Q: What does HSE06-D3(BJ)//r2SCAN+rVV10 give for the reaction SiH3Cl(g) → SiH2Cl* + H* (dissociative adsorption) at two top atoms that surface each other across a trough (bare Si and bare Si) on otherwise hydrogen-terminated Si(110) surface (1.25 nm² supercell) (remark: not checked against measurements)?
A: The adsorption energy before reaction, E(adsorbed) − E(separated) is -0.37 eV and the E(product) − E(separated reactants) is -2.60 eV.

Q: What does ωB97M-V//r2SCAN+rVV10 give for the etch step *AlF3 + HCl(g) → *AlF3-Cl + H (on 1 O) (HCl splitting its H-Cl bond) on fluorinated α-Al2O3(0001), with 15.3 bridging F per nm² (1.37 nm² supercell) (remark: not checked against measurements)?
A: The E_ads of the reactant prior to reaction (more negative = stronger binding) is -0.15 eV.

Task: estimate the r2SCAN+rVV10 result for the reaction O-H* + SiMe3(NC4H8) → O-SiMe3* + pyrrolidine (first ligand exchange) on hydroxylated α-cristobalite SiO2(101) with 4.9 single silanols per nm² (1.63 nm² supercell) (remark: not checked against measurements).
Answer: adsorption energy before reaction, E(adsorbed) − E(separated) -1.09 eV, ΔE_rxn from the separated reactants to the separated products -0.86 eV and overall reaction energy at the best site found, separated reactants to separated products -0.95 eV

Q: What does RPBE//r2SCAN+rVV10 give for the etch step (*Ge)(*Si)(*SiCl)GeCl + HCl(g) → (*Ge)(*Si)GeCl2 + *SiHCl (HCl breaking the Ge-Si dimer bond) on Cl-covered Si0.5Ge0.5(100) surface (2×1, 1 Cl on each dimer atom) (at the Ge that starts bonded to Cl at 2.16, Si at 2.41, Si at 2.47 and Ge at 2.44 Å, whose 2.47 Å bond breaks, 1.22 nm² cell) (remark: not checked against measurements; one random arrangement of the alloy)?
A: The E_ads = E(surface + reactant) − E(surface) − E(reactant) is 0.04 eV and the energy change on forming the product from the separated reactants is 1.02 eV.

Q: What does ωB97M-V//r2SCAN+rVV10 give for the ligand transfer F* + AlCl(CH3)2 → CH3* + AlFCl(CH3), which hands CH3 to the added Al atom (originally bonded to 5 F; already with 2 CH3 in place of as many F) on (01-12) face of α-AlF3 after addition of one AlF3 formula unit (1.92 nm² supercell) (remark: not checked against measurements)?
A: The E_ads of the reactant prior to reaction (more negative = stronger binding) is -2.24 eV.

Q: What does rev-vdW-DF2//r2SCAN+rVV10 give for the etch step (*Ge)2(*GeH)GeF + HF(g) → (*Ge)(*GeH)GeF2 + *GeH (HF breaking the Ge-Ge back bond) on Ge(100)-(2×1), with one H on each dimer atom (1.28 nm² cell) (remark: not checked against measurements)?
A: The E_ads = E(surface + reactant) − E(surface) − E(reactant) is -0.51 eV and the energy change on forming the product from the separated reactants is 0.10 eV.

Q: What does rev-vdW-DF2//r2SCAN+rVV10 give for the reaction SiH4(g) + H* → SiH3* + H2(g) (exchange with a surface group; the molecule's Si atom gives one of its own H atoms to the leaving group, and takes the surface's) at a surface Si atom at a step's edge on hydrogen-covered (000-1) face of 4H-SiC with bilayer-high surface steps (2.62 nm² supercell) (remark: not checked against measurements)?
A: The adsorption energy before reaction, E(adsorbed) − E(separated) is -0.21 eV, the ΔE_rxn from the separated reactants to the separated products is 0.16 eV, the reaction energy ΔE, separated reactants → adsorbed products (before desorption) is 0.13 eV and the desorption energy of the gaseous product is 0.02 eV.

Q: What does RPBE//r2SCAN+rVV10 give for the etch step (*N)2(*NH)Si(OH) + HCl(g) → (*N)2SiCl(OH)···*NH2 (HCl adding across the Si-N back bond (to *NH)) on β-Si3N4(0001) with 6.0 NH2 and 6.0 NH per nm² (1.50 nm² cell) (remark: not checked against measurements)?
A: The E_ads = E(surface + reactant) − E(surface) − E(reactant) is -0.24 eV.

Task: estimate the HSE06-D3(BJ)//r2SCAN+rVV10 result for the reaction BH3(g) → BH2* + H* (dissociative adsorption; BH2 goes to the Si atom and H to the P atom) at the two atoms of one dimer (bare Si and bare P) on clean Si(001)-2×1 (2.36 nm² cell) (remark: not checked against measurements; its electronic state is in doubt).
Answer: adsorption energy before reaction, E(adsorbed) − E(separated) -1.73 eV and E(product) − E(separated reactants) -1.17 eV

Task: estimate the r2SCAN+rVV10 result for the etch step SF6(g) → F (on 2 Cu) + F (on 3 Cu) + SF4 (on 1 Cu), where the SF4 is held only through its F, with no bond from its S to the surface (SF6 breaking its S-F bond) on Cu (111) surface, no adsorbates (0.88 nm² supercell) (remark: not checked against measurements).
Answer: E_ads of the reactant prior to reaction (more negative = stronger binding) -0.27 eV and energy of the product relative to the separated reactants -2.10 eV

Q: What does rev-vdW-DF2//r2SCAN+rVV10 give for the ligand transfer F* + SOCl2 → Cl* + SOFCl, which hands Cl to a top Hf atom (originally bonded to 5 F and 1 O) on amorphous HfO2 with 6.7 F per nm² (1.19 nm² cell) (remark: not checked against measurements; one patch of a glass that a learned potential made; the surface is metastable, as it has a lower form)?
A: The E_ads of the reactant prior to reaction (more negative = stronger binding) is -0.73 eV, the ΔE_rxn (separated reactants → separated products) is 0.28 eV, the reaction energy before product desorption, relative to the separated reactants is 0.08 eV and the product desorption energy is 0.19 eV.